Computed values

intact O2 molecule in the interstitial space of amorphous In–Ga–Zn oxide (In/Ga/Zn = 1/1/2), averaged over sites bordering voids; HSE06 (relaxed in HSE06) (remark: a learned potential made the glass; not checked against measurements, and a related check on crystals missed); transition level ε(0/2-) measured down from the CBM: 0.59 eV; transition level ε(0/1-) measured down from the CBM: 0.61 eV; transition level ε(1-/2-) measured down from the CBM: 0.56 eV
amorphous La2Si2O7, reaction Si-O + H2O → Si-OH + H-O of one molecule with one Si-O bond, lowest found in a search over such bonds; PBE0-D3(BJ) on r2SCAN+rVV10 geometries (remark: the same calculation in r2SCAN+rVV10 missed its lab check on reaction energies; a learned potential made the glass; the search is unsure in glasses with a metal); ΔrE relative to the infinitely separated molecule and glass, negative if exoergic: -1.24 eV
bare (111)-oriented iridium surface, surface Ir atom (bonded to 9 Ir, and to 2 Si of the adsorbate; 0.1 Å above the adsorbate-free surface's top heavy atom) beside reacted Si2H6 (split into H2Si2 (on Ir) and 4 × H (on Ir)), surface concentration Γ = 0.98 nm⁻²; r2SCAN ΔSCF on r2SCAN+rVV10 geometries (remark: its lab check passed, but had no case like this; other products may be lower); EB(Ir 4f7/2) (EF = 0, calibrated to one experimental line): 60.67 eV; Ir 4f7/2 CLS relative to the substrate component: -0.13 eV; initial-state term of ΔEB(Ir 4f7/2) relative to the substrate line: -0.36 eV; final-state component of the Ir 4f7/2 CLS (referenced to the substrate line): 0.23 eV
the reaction (CH3)3CN* → CH3C(CH2)(CH3)N* + H* on Si-terminated Mo5Si3(110); rev-vdW-DF2 (remark: not checked against measurements); reaction energy E_rxn, non-interacting separate adsorbates: 0.05 eV
unsupported 4-cation-layer (100) slab cleaved from ferroelectric o-HfO2 (Pca21), top and bottom surfaces each with 2 adsorbed H2O per 25 Å² cell, polar direction c; one-shot HSE06 on r2SCAN+rVV10 orbitals and geometries (remark: the same calculation in r2SCAN+rVV10 missed its lab check); surface energy γ (mean of both faces, relative to the crystal and free H2O at 0 K): 0.04 J/m^2; energy of adsorption on the initially bare film, per H2O (negative when energetically favoured): -1.141 eV
one Ta atom on free-standing monolayer 1T-PtSe2 with two Se vacancies, one in each face and as close as they can be; RPBE on r2SCAN+rVV10 geometries (remark: not checked against measurements; a trap on the path costs more to leave); Eb for penetration through the sheet, from the landing site: 0.84 eV
gaseous GeCl2(CO), name: carbonyldichlorogermanium; PBE0-D3(BJ)//ωB97X-D3(BJ) (remark: not checked against measurements); IP_vert: 9.95 eV; adiabatic IP: 9.38 eV; vertical first electron affinity: 0.60 eV; adiabatic electron affinity: 1.59 eV; VDE of the anion: 2.13 eV
clean Si(001)-2×1, with its top layer of Sb, neutral In atom on Si's site, 2.36 nm² cell; rev-vdW-DF2//r2SCAN+rVV10 (remark: r2SCAN+rVV10 missed its lab check; includes a rearrangement of the surface; its electronic state is in doubt); ΔE(9→3) under a dimer row, negative when favorable: 0.09 eV
the gas-phase ion-pair formation e⁻ + NEtMe → MeN=CH2⁺ + CH3⁻ + e⁻, parent molecule: ethylmethylaminyl radical; PBE0-D3(BJ)//ωB97X-D3(BJ) (remark: not checked against measurements); thermodynamic threshold (T = 0 K): 10.08 eV
ZnO, substitutional Sb impurity at the Zn site, charge state +1, free-carrier scattering neglected, defect concentration 1 × 10²⁰ cm⁻³, directionally averaged; HSE06 (partly with r2SCAN force constants) + T-matrix and Boltzmann transport (remark: the same calculation in r2SCAN missed its lab check on dopants that give free carriers); κL (300 K, defect mass perturbation only): 44.5 W/(m K)
bare TiN(100), RuO4 adsorbed on a full inhibitor layer of acetylacetone (enol) (bound by Hacac → C5H7O2* + ½ H2; 3.4 per nm²), 1.78 nm² cell, gas at 10 Pa; transition-state theory on rev-vdW-DF2//r2SCAN+rVV10 (remark: not checked against measurements; each molecule is taken to wait as the bound ion; it binds more strongly between the inhibitors; its electronic state is in doubt; the adsorbed precursor is ionized, so this holds only at about one per cell; with estimated vibrations); log10(equilibrium coverage) of the molecularly adsorbed species at 250 °C, as a fraction of sites and with reactions neglected: 0.0
the aqueous oxidation of the Si-As bond of SiH2(OH)-AsH2 (a cluster model of arsenic-doped silicon) by HO2⁻, 3 further explicit waters, etchant at 1 mol/L, multistep oxidation; ωB97M-V/SMD//B3LYP-D4 (remark: this method missed its lab check); largest free energy barrier at 25 °C measured from the reactants or any preceding minimum: 37.3 kJ/mol; common logarithm of the transition-state theory (TST) rate per bond per second in 1 molar etchant at 25 °C: 6.3; log10 of the bimolecular Eyring rate constant per bond (L mol⁻¹ s⁻¹, 25 °C, dilute limit): 8.1
α-cristobalite SiO2(101) with single silanols (one OH per surface Si) at 4.9 per nm², reaction O-InMe2* + O3 → O-InMe(OOOMe)* (oxidant's insertion; following O-H* + InMe3 → O-InMe2* + CH4; the grafted In is bonded to one O and one OH of the surface), A = 1.63 nm² per surface cell; transition-state theory on RPBE//r2SCAN+rVV10 (remark: not checked against measurements; one determinant describes ozone poorly); log10(rate/s⁻¹) per free site from the gas at 1 Torr, 400 °C: 2.7
gas-phase reaction Al(CH2CHCH2)(N(CH3)2)2 → Al(CH2CHCH2)(N(CH3)2) + N(CH3)2; a collision-limit estimate on ωB97M-V//PBE0-D3(BJ) with Lindemann falloff (remark: not checked against measurements); log10(k_max / s⁻¹) at 300 °C in 100 Pa N2, with k_max an upper bound on the rate constant: -16.2
gaseous WOF, name: fluorooxotungsten; PBE0-D3(BJ)//ωB97X-D3(BJ) (remark: not checked against measurements; a ground state's spin is unsure); adiabatic electron affinity: 1.60 eV; VDE of the anion: 1.75 eV
Zn-for-Al substitution at the (101)[010] symmetric tilt grain boundary in the θ phase CuAl2, Al substitutional site, 3.5 Å off the boundary plane, 1 solute/0.92 nm²; r²SCAN (remark: not checked against measurements; a lower structure of the clean boundary exists); segregation energy relative to a substitutional site in bulk CuAl2 (negative = favorable segregation): -0.04 eV
gaseous BMe2(OAc)⁺, doublet, cation of: (acetato)dimethylborane; ωB97X-D3(BJ); max. Hirshfeld spin population per Me ligand: 0.38; Hirshfeld spin population on the acetato ligand: 0.05
reaction Ru(tmm)(CO)2* → Ru(CO)2* + tmm* on Ru/Si-terminated CsCl-type RuSi(110), tmm: trimethylenemethane; rev-vdW-DF2 (remark: this method missed its lab check; close to its periodic image, so may depend on the cell's size); Ea from the adsorbed reactant: 1.29 eV
reaction CHCHCHCHCHCHCCH* + O* → CHCHCHCHCHCHCC* + OH* on the Cu(111) surface; optB88-vdW//rev-vdW-DF2 (remark: not checked against measurements); reaction energy E_rxn, non-interacting separate adsorbates: -0.31 eV
bare RuAl(110) surface, surface Ru atom (bonded to 6 Al and 4 Ru, and to O of the adsorbate; 0.1 Å above the adsorbate-free surface's top heavy atom) beside intact adsorbed SOCl2, surface concentration Γ = 1.00 nm⁻²; RPBE ΔSCF on r2SCAN+rVV10 geometries (remark: its lab check passed, but had no case like this; partly dissociated, with a bond stretched by over 18%; its calibration, in a metal, may not carry over; at best metastable, as a reacted form is lower); EB(Ru 3d5/2) (EF = 0, calibrated to one experimental line): 278.91 eV
reaction WCp2* → W(cyclo[CCHCHCHCH])(Cp)* + H* on W(110); RPBE//rev-vdW-DF2; Ea from the adsorbed reactant: 0.43 eV
Si, O at an interstitial site adjacent to H at an interstitial site, Cs-symmetric defect, net charge +1; RPBE at r2SCAN's lattice; ⟨d(H–Si)⟩ (defect H, 2 neighbors, 64-site cell, 1 k-point): 1.617 Å; ⟨d(O–Si)⟩ (defect O, 2 neighbors, 64-site cell, 1 k-point): 1.657 Å
the reaction CH3CH* → CH3C* + H* on Mo/N-terminated β-Mo2N(001); optB88-vdW//rev-vdW-DF2 (remark: not checked against measurements); reaction energy E_rxn, non-interacting separate adsorbates: -0.57 eV
gaseous In(CF3)3, name: tris(trifluoromethyl)indium; r2SCAN-D4//ωB97X-D3(BJ) (remark: not checked against measurements); IP_vert: 10.38 eV; adiabatic IP: 9.29 eV; vertical first electron affinity: 1.46 eV; adiabatic electron affinity: 2.46 eV; VDE of the anion: 3.37 eV
NiSi2 [Fm-3m], interstitial O; LAK + defect scattering theory (remark: not checked against measurements; the real crystal may never be dilute in its defects); Δρ0/c in the dilute limit: 26.5 μΩ cm per at.%
dissociative electron attachment to gas-phase MoOF4 yielding F⁻ and MoOF3; ωB97M-V//ωB97X-D3(BJ) (remark: not checked against measurements); thermodynamic threshold (T = 0 K): 0.92 eV
polar orthorhombic (Pca21) Hf0.5Zr0.5O2 with Lu on 12.5% of the cation sites and Ta on 12.5% of the cation sites, stress-free, one quasi-random Hf12Zr12Lu4Ta4O64 cell, uniform polarization reversal with oxygen crossing the cation planes, through Pbcm; r2SCAN+rVV10; transition-state cell volume normalised by the number of cation sites: 32.82 Å³; computed band-gap energy (at the transition state): 3.96 eV
gaseous nPrCHO, name: butanal; CCSD(T)//ωB97X-D3(BJ); IP_vert: 10.03 eV; adiabatic IP: 9.83 eV
amorphous In-Ga-Zn oxide (In:Ga:Zn = 1:3:2), Zn atom (bonded to 4 O; 3.77 Å from the defect) (the higher in shift of 2 such) at an O vacancy holding two H (charge 0; as two H on metals; the missing O was bonded to 2 Ga and 1 Zn; nearest metals Ga at 1.7 Å, Zn at 2.0 Å, Ga at 2.0 Å, Ga at 3.1 Å and In at 3.4 Å); r²SCAN (remark: not checked against measurements; a learned potential made the glass; with the core hole its sign may differ); initial-state contribution to the Zn 1s binding energy shift from the average over Zn atoms in the defect-free film: 0.39 eV; ΔEB(Zn 1s, initial state) with respect to the same site in the defect-free cell: 0.04 eV
As2Se3 [C2/m, monoclinic], substitutional Si impurity at the Se site, 4i Wyckoff site, 3 As neighbours, mean distance 2.64 Å; r2SCAN+rVV10 with HSE06 band edges (remark: a further charge may be stable; this method missed its lab check); highest stable charge state: 0.00 e; minimum stable charge q_min: -2 e
La-doped wurtzite AlN with La on 4.17% of cation sites, no applied stress, one SQS realization with cell contents Al46La2N48, uniformly poled (one domain); r²SCAN (remark: not checked against measurements); elastic modulus C11: 369 GPa; elastic modulus C12: 135 GPa; elastic modulus C13: 106 GPa; elastic modulus C33: 358 GPa; elastic modulus C44: 109 GPa
bixbyite In2O3, substitutional Ge impurity at the In site, energetically preferred configuration in each charge state; HSE (remark: not checked against measurements); Ω_rel for q = +1 with EF at the valence-band maximum: -10.4 Å³; ΔV_rel (q = +1, EF = EC): -4.5 Å³; slope of defect formation energy vs. (001) biaxial tensile strain, charge state +1, Fermi level at VBM: 114 meV/%; strain derivative of the defect formation energy for uniaxial stress along [110] (tensile strain positive), charge state +1, EF at the VBM, minimum over defect orientations: 19 meV/%; maximum strain derivative of the defect formation energy over orientations, uniaxial tension along [110], charge state +1, Fermi level at the VBM: 58 meV/%